First-principles data

At the PBEsol on HSE06 geometries level, substitutional Li on the Zn site paired with substitutional Ag on the Zn site in B4 ZnO (net charge 0, S = 1 spin state, roughly Cs-symmetric) shows an integrated spin density summed over all Ag sites of 0.50 electrons, an integrated spin density summed over all Li sites of 0.00 electrons, an integrated spin density summed over all O sites of 1.32 electrons and an integrated spin density summed over all Zn sites of 0.18 electrons.